A kink in the {100}-microfaceted close-packed step (A step) on the (111) surface of Pt in Fm3̄m (non-reconstructed (659) vicinal model, 9.7 Å between kinks, 9.1 Å terraces) was studied in RPBE on rescaled PBEsol geometries (remark: the same calculation in r2SCAN+rVV10 missed its lab check), where its formation energy per kink equals 132 meV, its estimated mean kink–kink distance for noninteracting thermal kinks at T = 25 °C equals 24 nm, its estimated mean kink–kink distance for noninteracting thermal kinks at T = 200 °C equals 3.8 nm and its estimated mean kink–kink distance for noninteracting thermal kinks at T = 400 °C equals 1.6 nm.